First-principles data

At the r²SCAN level, Sc<sub>2</sub>W<sub>4</sub>Si<sub>5</sub> (space group #72) shows a Re(ε) at 633 nm of 11 and an ε<sub>2</sub> at 633 nm of 22.
According to r²SCAN, Sc<sub>3</sub>Pd<sub>12</sub>Sn (space group #123) has a Re(ε) at 633 nm of 12 and an ε<sub>2</sub> at 633 nm of 24.
At the r²SCAN level, Mg<sub>3</sub>Rh<sub>2</sub>Cu (space group #65) shows a Re(ε) at 633 nm of -8.1 and an ε<sub>2</sub> at 633 nm of 16.
According to r²SCAN, ReFeP (space group Pnma) has a Re(ε) at 633 nm of 9.7 and an ε<sub>2</sub> at 633 nm of 38.